First-principles data

r2SCAN+rVV10 predicts that BiGeTe₃ (P-31m, trigonal) (at 300 K) has an a-axis κ_ph within one 100 nm crystallite of 1.7 W m-1 K-1, a single-grain lattice thermal conductivity κ_l (b axis, 100 nm grain) of 1.7 W m-1 K-1 and a c-axis lattice thermal conductivity of a single 100 nm grain of 0.54 W m-1 K-1.